Computed values

According to DFT (PBEsol), the band of the antisymmetric C-H stretch of CH2 bonded to two C (mixed with the antisymmetric C-H stretch of CH2 bonded to C and Si; one mode per cell) at the reacting site after the step O-H* + Si(nPr)Cl3 → O-Si(nPr)Cl2* + HCl on α-cristobalite SiO2(101) with 4.9 single silanols per nm² (1.6 nm² cell) (remark: not checked against measurements; the product may have lower forms) has an infrared intensity (per cell, field normal to the surface) of 1.0 km/mol.
At the DFT (PBEsol) level, the band of the bend of OH bonded to Si (one mode per cell) at the reacting site after the step O-H* + MoO2Cl2 → O-MoO2Cl* + HCl on Si(100)-(2×1), with one OH and one H on each dimer, and every OH on the same side of the row (1.2 nm² cell) (remark: not checked against measurements; the product may have lower forms; rough, from few k-points) shows an infrared intensity (per cell, summed over both in-plane directions) of 850 km/mol.